- Y-Pd compound Y₃Pd [Pnma]: MACE-MPA-0 (machine-learned potential) E_form -0.5 eV per atom
- zirconium gallium nitride (Zr₂GaN) [R3m]: SevenNet-l3i5 (machine-learned potential) E_form -1.1 eV per atom
- Mg-Pd-Au compound MgPd₃Au₃ [P6₃/m]: HSE06 hybrid DFT (remark: doubtful: it includes the strain energy of another functional's geometry) E_form -0.4 eV per atom
- WMo2S4Te2 [Cm]: PET-OMat-S+D3(BJ) (machine-learned potential) E_form -0.7 eV per atom
- Sr4PSbICl [P2/m]: r2SCAN meta-GGA E_form -1.7 eV per atom
- copper indium gallium sulfide (Cu₂InGaS₄) [I-42m]: DFT (PBEsol) E_form -0.6 eV per atom
- zirconium nickel silicide (ZrNiSi) [Imm2]: DFT-LDA (remark: doubtful: it includes the strain energy of another functional's geometry) E_form -0.9 eV per atom
- Ta2Co3Cu3 [Cm]: PET-OMat-S (machine-learned potential) E_form 0.0 eV per atom
- Cs₂KMoBrCl₅ [I4mm]: MACE-MPA-0+D3(BJ) (machine-learned potential) E_form -1.8 eV per atom
- Y3ZnGa3Ge2 [P-62m]: PET-OMAD-S (machine-learned potential) E_form -0.7 eV per atom
- monoclinic InVO₄ [C2/m]: vdW-DF2 (remark: doubtful: it includes the strain energy of another functional's geometry) E_form -2.3 eV per atom
- Ga₂PAs [R-3m]: DFT (PBEsol) E_form -0.2 eV per atom
- Pd13Te3 [Fd-3m]: vdW-DF2 (remark: doubtful: it includes the strain energy of another functional's geometry) E_form 0.0 eV per atom
- stannite Cu₂HgSnSe₄ [I-42m]: r2SCAN meta-GGA E_form -0.3 eV per atom
- PtGeS₂Se [C2/m]: DFT-LDA E_form -0.4 eV per atom
- GaPbIO6 [P312]: HSE06 hybrid DFT E_form -1.0 eV per atom
- Al2SeSTe [Cc]: DFT (PBEsol) E_form -0.8 eV per atom
- tin titanium selenide (SnTi₂Se₆) [P-31m]: r²SCAN+D3(BJ) E_form -1.0 eV per atom
- platinum palladium boride (Pt₂PdB) [Cmcm]: PET-MAD-S 1.6 (machine-learned potential) E_form -0.3 eV per atom
- niobium sulfide (NbS₂) [R-3m], two-dimensional structure, layer count 1: rev-vdW-DF2 E_form -1.1 eV per atom
- Ti₂Nb₂CN₃ [P4mm]: PET-OMat-S (machine-learned potential) E_form -1.2 eV per atom
- Sn₃Si₃N₈ [Cc]: HSE06 hybrid DFT E_form -0.3 eV per atom
- vanadium oxide (V₂O₅) [P2₁/c], two-dimensional structure, layer count 1: HSE06+D3(BJ) (remark: doubtful: it includes the strain energy of another functional's geometry) E_form -2.1 eV per atom
- magnesium silver gallium selenide (Mg₂AgGaSe₄) [I-42m]: mBEEF (remark: doubtful: it includes the strain energy of another functional's geometry) E_form -0.9 eV per atom